DFT results

| crystal | case | method | remark | ⟨d⟩ of the stretching bonds [Å] |
|---|---|---|---|---|
| amorphous SiO2 slab bearing 4.1 OH per square nanometer of surface | band of the O-H stretch of OH bonded to Si (one mode per cell) at the reacting site after the step O-H* + O-Hf(NEtMe)3* → (O)2Hf(NEtMe)2* + HNEtMe (earlier: Hf(NEtMe)4 binds at O-H and loses NEtMe as HNEtMe), 1.5 nm² cell | rev-vdW-DF2 | one small patch, and a learned potential made the glass; the product may have lower forms | 0.976 |
| otherwise H-saturated Si(110) surface | band of the Ge-H stretch of GeH3 bonded to Si (mixed with the Si-H stretch of SiH bonded to three Si; one mode per cell) at the reacting site before the step GeH3* → GeH* + H2(g) (at two bonded surface atoms (Si-GeH3 and Si-H)), 1.3 nm² cell | PBEsol | - | 1.533 |